DFT results

We ran DFT-r2SCAN on beta-MnSe and found that its shear modulus is 15 GPa and its Young's modulus is 41 GPa.

When omeiite (OsAs2) [Pnnm] (temperature: 300, bands: hse06, carriers: electrons, doping: 19) is calculated with strained cells' levels (r²SCAN, without spin-orbit coupling), the electrons' deformation potential is 1.7 eV.

We ran r²SCAN+rVV10, quasi-harmonic to first order on GeP3 [R-3m] and found that its mean linear thermal expansion at 300 K by r2SCAN is 11.1 10⁻⁶/K, its mean linear thermal expansion from 300 to 1000 K by r2SCAN is 11.8 10⁻⁶/K, its mean Grüneisen parameter at 300 K by r2SCAN is 0.79 and its thermal pressure coefficient at 300 K by r2SCAN is 1.62 MPa/K.

We ran DFT-r2SCAN on La5Y2Ga7O21 (lanthanum yttrium gallium oxide) [R3] and found that its net magnetic moment is 0.00 μB per atom.

We ran DFT-HSE06 on MoTeO6 [R-3] and found that its net magnetic moment is 0.00 μB per atom.

We ran r²SCAN+U on Sr2Cu(PO4)2 [C2/m] and found that its volume is 14.2 Å³ per atom.

We ran DFT-r2SCAN on Ti4V3SbO18 [P1] and found that its shear modulus is 87 GPa and its Young's modulus is 218 GPa.

When Sc2HfN3 (scandium hafnium nitride) [Immm] is calculated with DFT-r2SCAN, the net magnetic moment is 0.00 μB per atom.